Simulation summary

When the (010) facet of WIrO5 (Amm2, orthorhombic) (t_film = 3.9 Å) is calculated with PBE (remark: doubtful: it includes the strain energy of another functional's geometry), the surface formation energy is 0.48 J m⁻².